Crystal	Case	Method	Remark	³¹P A-tensor principal component of least magnitude [MHz]	Intermediate-magnitude principal value of the ³¹P hyperfine tensor [MHz]	Largest-magnitude eigenvalue of A(³¹P) [MHz]
zinc-blende InP	In-on-P antisite defect ($\mathrm{In_{P}}$), charge +3, spin 1/2, about Cs symmetry, nucleus: P with 4 In at 2.56 to 2.60 Å, 3.31 Å from the atom with the most spin, mean of 2 alike	HSE	this charge is never the stable one; the isotropic part lacks core polarization	85.7	87.6	165